When Ta3Nb4Co6 intermetallic [R-3m, No. 166] is calculated with PET-OMat-S (machine-learned potential), the E_f is -0.22 eV per atom.

When Lu_Y in YCu4 intermetallic [I4/mmm, No. 139] (dopant: Lu, 16.7%) is calculated with r2SCAN, the DOS within ~0.4 eV of EF is 0.432 states/eV per atom.

We ran r2SCAN on In substituting for Au in Ca2Pd3AuSi4 [P-4m2] (1 in 4) and found that its energy of substitution is 0.84 eV.

We ran PBEsol on Si_C in hafnium lead carbide MAX phase (1 of 8 replaced) and found that its DOS within ~0.4 eV of EF is 0.390 states/eV per atom.

We ran PBEsol on HoAg2In [Fm-3m] and found that its DOS within ~0.4 eV of EF is 1.609 states/eV per atom, its spin polarization near the Fermi level is -72.87 % and its largest atomic spin magnetic moment is 3.574 Bohr magnetons.

We ran HLE17 on Ba_Rb in rubidium lithium chromium bromide (Rb2LiCrBr6) [P-3m1, No. 164] (1 of 6 replaced) and found that its total spin magnetic moment of the cell is 10 Bohr magnetons and its largest atomic spin magnetic moment is 3.577 Bohr magnetons.

When the (100) surface of AgSbSe3 [C2/m, No. 12] (13.6 Å thick layer) is calculated with HSE12s, the WF is 5.52 eV.

We ran MEAM (force field) on the (100) surface of Co3Pd [I4/mmm] (3.6 Å film) and found that its surface energy per unit area is 2.08 J/m^2.

We ran N12 on Zn_Ni (next to 4 Al and 8 Ni) in ZrNi6Al intermetallic [P4/mmm, No. 123] (1 of 24 replaced) and found that its energy of substitution is -0.25 eV.

When Ga_Zn⁰ in Mg6ZnGa intermetallic [C2/m, No. 12] (supercell of 32 atoms) is calculated with r2SCAN, the DOS within ~0.4 eV of EF is 0.369 states/eV per atom.

We ran LDA on a (100)-oriented film of scandium aluminum germanide (ScAlGe) (slab thickness of about 8 Å, indexed in the ordered cell, Al atoms nearest the surface replaced with Tl) and found that its WF is 3.49 eV.

When In3SbTe2 (IST) [C2/c, No. 15] is calculated with SevenNet-l3i5 (machine-learned potential), the E_f is -0.22 eV per atom.

We ran PBEsol on the (010) surface of vanadium selenide (V2Se3) [Cm, No. 8] (5.2 Å thick layer) and found that its surface energy per unit area is 0.37 J/m^2.

We ran MS-PBEl on Ta3W2Al6 intermetallic [Cmmm, No. 65] and found that its DOS within ~0.4 eV of EF is 0.477 states/eV per atom.

When Cd2PbGeP4 [I-4] is calculated with r2SCAN, the E_f is -0.07 eV per atom.

We ran r2SCAN on hafnium carbide (Hf3C) [P6322, No. 182] and found that its elastic modulus C33 is 274.4 GPa, its elastic modulus C44 is 59.93 GPa, its ν (Hill average) is 0.297, its speed of sound (longitudinal, polycrystalline) is 4.405 km/s, its shear sound speed (polycrystalline) is 2.365 km/s and its θD from the mean sound velocity is 299.7 K.

When Be_Si in cubic calcium metasilicate perovskite (1 of 7 replaced) is calculated with PET-OMat-S (machine-learned potential), the energy of substitution is 3.97 eV.

We ran HSE06 on V_Na⁰ in sodium iridium sulfide (NaIrS2) [R-3m, No. 166] (pure-element reservoirs, 28-atom supercell) (remark: doubtful: it includes the strain energy of another functional's geometry) and found that its E_f is 2.42 eV.

We ran AM05 on chromium cobalt phosphide (CrCoP) [Pnma, No. 62] and found that its DOS within ~0.4 eV of EF is 1.054 states/eV per atom, its spin polarization near the Fermi level is 20.73 % and its largest atomic spin magnetic moment is 1.165 Bohr magnetons.

We ran HSE06 on Ir_Co in TaCoCuAl intermetallic [P4mm, No. 99] (1 of 8 replaced) (remark: doubtful: the cell isn't fully relaxed) and found that its DOS within ~0.4 eV of EF is 0.410 states/eV per atom.

We ran BEEF-vdW on Bi4Sb2SeTe8 [Cm, No. 8] and found that its calculated energy gap is 0.47 eV.

We ran r2SCAN+D3(BJ)-ATM on the (11-20) surface of strontium indium phosphide (SrIn2P2) [R-3m, No. 166] (6.1 Å thick layer) and found that its VBM depth below vacuum is 3.70 eV.

When V_Cu⁰ in Ir4NiCuGa2 intermetallic [P4/mmm, No. 123] (supercell of 32 atoms) is calculated with PBEsol, the average outward movement of the atoms coordinating the defect site is -0.014 angstrom and the largest atomic shift in the host crystal is 0.034 angstrom.

When Nb_Zr in ZrAgCu intermetallic [P-6m2, No. 187] (1 of 12 replaced) is calculated with SG4 (remark: doubtful: it includes the strain energy of another functional's geometry), the energy of substitution is 0.62 eV.